Calculated properties

Formula, Space group, Method, Remark, Highest polar longitudinal frequency [cm-1]
K2U3O8(TeO3)2, P-1, r2SCAN, -, 907
Ba2InAlO5, Imma, r2SCAN, -, 843
magnesium zinc nitride MgZn2N2, "P-3m1, no. 164", r2SCAN, -, 611
potassium sodium beryllium oxide K2Na4Be2O5, "P42/mnm, no. 136", r2SCAN, -, 1012
cesium erbium zinc selenide CsErZnSe3, "Cmcm, no. 63", r2SCAN and r2SCAN+rVV10, -, 247
hexagonal Pr2O3, -, r2SCAN, -, 582
Ba4OI6, P63mc, r2SCAN and r2SCAN+rVV10, -, 318
InSiTe3, "C2/m, no. 12", r2SCAN and r2SCAN+rVV10, -, 364
BiAgSeS, "P63mc, no. 186", r2SCAN and r2SCAN+rVV10, has imaginary modes, 301
ScSr2O3Cl, "P4/nmm, no. 129", r2SCAN, -, 716
K2B12H12, "Fm-3, no. 202", r2SCAN, -, 2581
calcium hafnium sulfide Ca2Hf3S8, "C2/m, no. 12", r2SCAN, -, 368
magnesium mercury cadmium telluride MgHg2Cd2Te5, "I-4m2, no. 119", r2SCAN and r2SCAN+rVV10, -, 280
KCoAu3C6N6, "P312, no. 149", r2SCAN and HSE06, -, 2213
strontium oxide SrO3, "Aea2, no. 41", r2SCAN, -, 917
potassium manganese niobium chloride K2MnNb6Cl18, "R-3, no. 148", r2SCAN+U and HSE06, -, 350
BaCu2P2O8, "P-1, no. 2", r2SCAN and HSE06, -, 1181
magnesium mercury telluride MgHgTe2, "I-42d, no. 122", r2SCAN and r2SCAN+rVV10, -, 269
calcium copper fluoride CaCu2F6, "C2/m, no. 12", r2SCAN and HSE06, -, 592
nickel aluminum chromium sulfide NiAlCr4S8, "F-43m, no. 216", r2SCAN and HSE06, -, 445
BeH4P2O4, "P41212, no. 92", r2SCAN and r2SCAN+rVV10, -, 2483
cubic spinel In2ZnO4, -, r2SCAN, -, 578
α-hexacelsian (Al2BaSi2O8), -, r2SCAN, -, 1264
cesium thallium chloride Cs2TlCl5, "Pnma, no. 62", r2SCAN and r2SCAN+rVV10, has imaginary modes, 279